DFT results

r2SCAN+rVV10 predicts that SbAsSe3 in P31 has a magnetic moment per atom of 0.0 Bohr magnetons per atom.
r²SCAN gives TiWN3 in C2/m a volume per atom of 11 Å³/atom.
r2SCAN+rVV10 gives AuZn2Bi in P21/m a volume per atom of 20 Å³/atom.
r²SCAN gives AgAlV2 in I4/mmm, #139 a highest magnetic moment on any atom of 2.17 μB, a magnetisation μ0M of 0.00 T, an absolute value of the spin polarization at EF of 0.00 % and an energy of the lowest non-ferromagnetic order relative to the ferromagnetic state of -277 meV per magnetic atom.
r²SCAN predicts that Mg2HfO4 in Imma (no spin) has a volume per atom of 12 Å³/atom.
r2SCAN+DMFT at 600 K with a fixed double counting, paramagnetic gives MnNTi in P4/nmm, #129 (double counting: fixed, bands: r2scan, kelvin: 600) a calculated paramagnetic-phase band gap from dynamical mean-field theory of 0.0 eV, a largest long-time local moment (z component, paramagnetic DMFT) of 0.87 μB and a maximum instantaneous local moment along a single axis (DMFT) of 2.28 μB.
r²SCAN gives Be2CoFe4Si in I4/mcm, #140 a volume per atom of 10 Å³/atom.
r2SCAN+rVV10 gives rhombohedral Al4C3 in R-3m, #166 a crystal density of 3.00 g/cm^3, a formation energy with respect to competing phases of -228 meV per atom and a cohesive energy of 5.68 eV atom⁻¹. In experiments on it, the density is 2.95 g/cm³ (hexagonal, 298 K).
r²SCAN predicts that GeMn3Ta2 in P63/mmc, #194 has a highest magnetic moment on any atom of 2.18 μB, a magnetisation μ0M of 0.00 T, an absolute value of the spin polarization at EF of 0.00 % and an energy of the lowest non-ferromagnetic order relative to the ferromagnetic state of -38 meV per magnetic atom.
optB86b-vdW predicts that AgBiO2 in P21/m, #11 has a magnetic moment per atom of 0.0 Bohr magnetons per atom.
HSE gives CeO3Y in Pnma, #62 a calculated bandgap energy of 4.0 eV.
r2SCAN+rVV10 gives F8RuZr in Cmmm, #65 a heat of formation of -2.9 eV atom⁻¹.
r2SCAN+rVV10 predicts that As6Ge3S in P2/m, #10 has a calculated bandgap energy of 1.0 eV.
r²SCAN gives CFeHfNb in I4mm, #107 (remark: the magnetic order is undecided) a highest magnetic moment on any atom of 1.57 μB, a magnetisation μ0M of 0.19 T, an absolute value of the spin polarization at EF of 50 % and an energy of the lowest non-ferromagnetic order relative to the ferromagnetic state of 0.9 meV per magnetic atom.
r²SCAN gives Ni4SiSr in P3, #143 (remark: the magnetic order is undecided) a highest magnetic moment on any atom of 0.78 μB, a magnetisation μ0M of 0.16 T and an absolute value of the spin polarization at EF of 36 %.
r²SCAN gives Au4La2O2Ti in Cmcm, #63 a volume per atom of 20 Å³/atom.
r2SCAN+U predicts that GaNiO3 in P21/c, #14 has a calculated direct band gap of 0.40 eV.
r²SCAN predicts that the (10-17) face of CCr6N3 in R3, #146 has a surface energy σ of 1.9 J m⁻².
r²SCAN gives Co3Ni in Pm-3n, #223 a highest magnetic moment on any atom of 1.98 μB, a magnetisation μ0M of 1.65 T, an absolute value of the spin polarization at EF of 74 % and an energy of the lowest non-ferromagnetic order relative to the ferromagnetic state of 161 meV per magnetic atom.
r²SCAN gives B2FeOs4Sc2W in P4/mbm, #127 (plane: (0 0 1), along: 1 0 0) a τ_ideal on (001) along [100] of 25.2 GPa and a shear strain at maximum shear stress of 20 %.
r2SCAN+DMFT at 600 K with a fixed double counting predicts that Sr9Mo7O24 in R-3 (double counting: fixed, bands: r2scan, kelvin: 600) has a magnetic-ion PDOS normalized to the total DOS at the poorer DMFT gap edge (0 when the gap is absent or determined by a wide band) of 0.00 %.
r²SCAN gives Al3Co2Fe in P4/mmm, #123 a volume per atom of 12 Å³/atom.
r2SCAN+rVV10 predicts that O5V2 in C2/m, #12 has a heat of formation of -2.5 eV atom⁻¹. When O5V2 (Pmmn) is measured, the formation enthalpy is -373 kcal/mol (298 K).
r2SCAN+U+rVV10 predicts that CoCu2O5Sb in Cmmm, #65 has a volume per atom of 14 Å³/atom.